Calculated properties

| Formula | Case | Functional | Remark | Result |
|---|---|---|---|---|
| gas-phase protonolysis Al(CH3CH(CH3)O)(CH3)2 + PH3 → Al(CH3CH(CH3)O)(CH3)(PH2) + CH4 | - | CCSD(T)//ωB97X-D3(BJ) | the same calculation in ωB97M-V missed its lab check on activation energies | ΔH‡(298 K) relative to separated reactants on the singlet surface 108.4 kJ mol⁻¹ |
| gas-phase oxidative addition Rh(MeC(NMe)2)(CO)2 + CH3CH2I → Rh(MeC(NMe)2)(C2H5)I(CO)2 | Me-amd: N,N'-dimethylacetamidinate | PBE0-D3(BJ)//ωB97X-D3(BJ) | the same calculation in ωB97M-V missed its lab check on activation energies; backside and radical paths weren't searched | ΔH‡(298 K) relative to separated reactants on the singlet surface 149.0 kJ mol⁻¹ |
| gas-phase protolysis MgCp2 + HCOOH → Mg(HCOO)Cp + CpH | - | PW6B95-D3(BJ)//ωB97X-D3(BJ) | the same calculation in ωB97M-V missed its lab check on activation energies | ΔH‡(298 K) relative to separated reactants on the singlet surface -17.9 kJ mol⁻¹ |
| the gas-phase protolysis Hf(N(CH3)2)3Cp + CH3OH → Hf(N(CH3)2)3(CH3O) + CpH | - | PBE0-D3(BJ)//ωB97X-D3(BJ) | the same calculation in ωB97M-V missed its lab check on activation energies; part of the path wasn't followed, so the barrier may be higher | ΔH‡(298 K) relative to separated reactants on the singlet surface 43.0 kJ mol⁻¹ |
| Rh(CH2CHCH2)(CO)2 + CH3C(O)OH → Rh(CH3C(O)O)(CO)2 + CH3CHCH2 (protonolysis, gas phase) | - | PW6B95-D3(BJ)//ωB97X-D3(BJ) | the same calculation in ωB97M-V missed its lab check on activation energies; part of the path wasn't followed, so the barrier may be higher | ΔH‡(298 K) relative to separated reactants on the singlet surface 68.7 kJ mol⁻¹ |
| gas-phase protolysis Ru(CH2CHCH2)2(cod) + CH3OH → Ru(CH2CHCH2)(CH3O)(cod) + CH3CHCH2 | cod: 1,5-cyclooctadiene | ωB97M-V//ωB97X-D3(BJ) | this method missed its lab check on activation energies | ΔH‡(298 K) relative to separated reactants on the singlet surface 85.7 kJ mol⁻¹ |
| gas-phase formation of WO2BrCl and HCl from WO2Cl2 and HBr by protonolysis | - | ωB97M-V//ωB97X-D3(BJ) | this method missed its lab check on activation energies | ΔH‡(298 K) relative to separated reactants on the singlet surface 54.7 kJ mol⁻¹ |
| ligand redistribution Pt(CH3)2(CO)2(g) + SiCl(CH3)3(g) → Pt(CH3)Cl(CO)2(g) + Si(CH3)4(g) | - | ωB97M-V//ωB97X-D3(BJ) | not checked against measurements | ΔH‡(298 K) relative to separated reactants on the singlet surface 199.3 kJ mol⁻¹ |
| NiCl2 + SiHCl3 → Ni(SiCl3)Cl + HCl (silylation, gas phase) | - | PBE0-D3(BJ)//ωB97X-D3(BJ) | not checked against measurements; the saddle lies below the separated products | activation enthalpy at 298 K relative to the separated reactants on the triplet surface 90.3 kJ mol⁻¹ |
| the gas-phase protolysis MoCl4 + CH3CH2OH → Mo(CH3CH2O)Cl3 + HCl | - | r2SCAN-D4//ωB97X-D3(BJ) | the same calculation in ωB97M-V missed its lab check on activation energies; the saddle lies below the separated products | activation enthalpy at 298 K relative to the separated reactants on the triplet surface -15.9 kJ mol⁻¹ |
| gas-phase formation of SiCl(CH3)2(SCH3) and CH4 from SiCl(CH3)3 and CH3SH by protonolysis | - | CCSD(T)//ωB97X-D3(BJ) | the same calculation in ωB97M-V missed its lab check on activation energies | ΔH‡(298 K) relative to separated reactants on the singlet surface 219.1 kJ mol⁻¹ |
| the gas-phase protolysis Ta(CH3)3Cl2 + PH3 → Ta(CH3)3(PH2)Cl + HCl | - | PW6B95-D3(BJ)//ωB97X-D3(BJ) | the same calculation in ωB97M-V missed its lab check on activation energies; the saddle lies below the separated products | ΔH‡(298 K) relative to separated reactants on the singlet surface 134.7 kJ mol⁻¹ |